Formula; Method; Remark; Result
Fm-3m NaCl(110) on I-42d CuInS2(110); r2SCAN+rVV10; -; "work of separation 0.69 J/m^2; shortest film–substrate distance 2.57 Å; interfacial dipole energy -1.18 eV"
Nb3Te4(10-10) [P63/m]/VIr3(110) [Pm-3m] interface; r2SCAN+rVV10; -; "work of separation 3.01 J/m^2; shortest film–substrate distance 2.66 Å; work function of the film minus that of the substrate -0.93 eV"
Pm-3m ScRh3(110) on Fdd2 Sr3P4(010); r2SCAN+rVV10; this method failed a lab check: work of separation; work of separation 3.04 J/m^2
WS2(0001) [P63/mmc]/BiGaO3(010) [Pcca] interface; r2SCAN+rVV10; -; "work of separation 0.23 J/m^2; shortest film–substrate distance 3.52 Å; interfacial dipole energy 0.07 eV"
Ir(001) on ZnAl2O4(001) (spinel structure); r2SCAN+rVV10; this method failed a lab check: a work of adhesion's change between two substrates; "work of separation 1.40 J/m^2; work of adhesion (limited to the metal's work of cohesion) 1.40 J/m^2; equilibrium wetting angle θ_eq 127 °"
R-3 MnTiO3(0001) on Fm-3m Rb2Te(111); r2SCAN+rVV10; -; "work of separation 0.56 J/m^2; shortest film–substrate distance 2.77 Å; interfacial dipole energy 1.18 eV"
P63mc CdSe(11-20) on 4H SiC(11-20); r2SCAN+rVV10; -; "work of separation 0.94 J/m^2; shortest film–substrate distance 2.28 Å; interfacial dipole energy -0.65 eV"
film of Ni(001) on MgAl2O4(001); r2SCAN+rVV10; this method failed a lab check: a work of adhesion's change between two substrates; "work of separation 1.16 J/m^2; work of adhesion (limited to the metal's work of cohesion) 1.16 J/m^2; equilibrium wetting angle θ_eq 127 °"
V2GaC(0001) [P63/mmc]/ScSi(001) [Cmcm] interface; r2SCAN+rVV10; -; "work of separation 3.52 J/m^2; shortest film–substrate distance 2.45 Å; work function of the film minus that of the substrate 1.12 eV"
film of Pb(111) on C49-type TiSi2(010); r2SCAN+rVV10; -; "work of separation 1.14 J/m^2; work of adhesion (limited to the metal's work of cohesion) 0.93 J/m^2; equilibrium wetting angle θ_eq 0 °; vertical distance across the interface 2.33 Å"
WP2(111) [Cmc21]/Cu2GeTe3(010) [Imm2] interface; r2SCAN+rVV10; -; "work of separation 1.15 J/m^2; shortest film–substrate distance 2.21 Å; work function of the film minus that of the substrate 0.03 eV"
ScAlN2(110) [Pmc21] [wurtzite (10-10)]/SiC2N4(110) [Pn-3m] interface; r2SCAN+rVV10; -; "work of separation 0.85 J/m^2; shortest film–substrate distance 1.93 Å; interfacial dipole energy -0.97 eV"
P63/mmc MnAs(10-11) on I4/mmm Bi2O2Se(101); r2SCAN+rVV10; this method failed a lab check: work of separation; work of separation 1.31 J/m^2
CaIr2P2(0001) [P3221]/K2PdCl6(111) [Fm-3m] interface; r2SCAN+rVV10; -; "work of separation 1.35 J/m^2; shortest film–substrate distance 2.40 Å; interfacial dipole energy -1.55 eV"
Fm-3m Pt(100) on F-43m ErNiSb(100); r2SCAN+rVV10; this method failed a lab check: work of separation; work of separation 3.86 J/m^2
YPt3(100) [Pm-3m]/ZnS(110) [F-43m] interface; r2SCAN+rVV10; this method failed a lab check: work of separation; work of separation 1.71 J/m^2
HfO2(001) [P42/nmc]/Ge(100) [Fd-3m] interface; r2SCAN+rVV10; -; "work of separation 0.82 J/m^2; shortest film–substrate distance 1.94 Å; interfacial dipole energy -0.14 eV"
CsF(100) [Fm-3m]/LuPO4(110) [I41/amd] interface; r2SCAN+rVV10; -; "work of separation 0.62 J/m^2; shortest film–substrate distance 2.10 Å; interfacial dipole energy -2.85 eV"
film of Al(111) on BaF2(111); r2SCAN+rVV10; this method failed a lab check: a work of adhesion's change between two substrates; "work of separation 0.47 J/m^2; work of adhesion (limited to the metal's work of cohesion) 0.47 J/m^2; equilibrium wetting angle θ_eq 123 °"
Ti3Al(0001) [P63/mmc]/CoCr2O4(111) [Fd-3m] interface; r2SCAN+rVV10; this method failed a lab check: work of separation; work of separation 3.99 J/m^2
Nb3B4(011) [Immm]/SrZn2As2(0001) [P-3m1] interface; r2SCAN+rVV10; this method failed a lab check: work of separation; work of separation 2.73 J/m^2
Rh(111) on Ta3N5(011) (pseudobrookite structure); r2SCAN+rVV10; this method failed its lab check; "work of separation 2.10 J/m^2; work of adhesion (limited to the metal's work of cohesion) 2.10 J/m^2; equilibrium wetting angle θ_eq 102 °"
TaO2(100) [P42/mnm]/MoO2(101) [P42/mnm] interface; r2SCAN+rVV10; -; "work of separation 3.44 J/m^2; shortest film–substrate distance 1.97 Å"
Pm-3m CoGa(110) on Fm-3m PbPo(110); r2SCAN+rVV10; this method failed a lab check: work of separation; work of separation 1.14 J/m^2
YAg(110) [Pm-3m]/CaCd2Sb2(0001) [P-3m1] interface; r2SCAN+rVV10; this method failed a lab check: work of separation; work of separation 1.65 J/m^2
film of Cr(110) on ZnO(10−10); r2SCAN+rVV10; this method failed a lab check: a work of adhesion's change between two substrates; "work of separation 2.29 J/m^2; work of adhesion (limited to the metal's work of cohesion) 2.29 J/m^2; equilibrium wetting angle θ_eq 106 °"
AuSn(10-10) [P63/mmc]/InGaO3(0001) [P63/mmc] interface; r2SCAN+rVV10; this method failed a lab check: work of separation; work of separation 1.13 J/m^2
film of Cu(001) on BiOCl(001); r2SCAN+rVV10; this method failed a lab check: a work of adhesion's change between two substrates; "work of separation 0.53 J/m^2; work of adhesion (limited to the metal's work of cohesion) 0.53 J/m^2; equilibrium wetting angle θ_eq 138 °"
AlAs(110) [F-43m]/GeTe(11-20) [R3m] interface; r2SCAN+rVV10; -; "work of separation 0.58 J/m^2; shortest film–substrate distance 2.50 Å; interfacial dipole energy 0.12 eV"
Ta(110) [Im-3m]/Pb2O3(100) [P21/c] interface; r2SCAN+rVV10; this method failed a lab check: work of separation; work of separation 3.86 J/m^2
LaZn(100) [Pm-3m]/ZnGa2Te4(100) [I-4] interface; r2SCAN+rVV10; this method failed a lab check: work of separation; work of separation 1.80 J/m^2
I4/mmm In(101) on P63/mmc MoTe2(0001); r2SCAN+rVV10; this method failed a lab check: work of separation; work of separation 0.47 J/m^2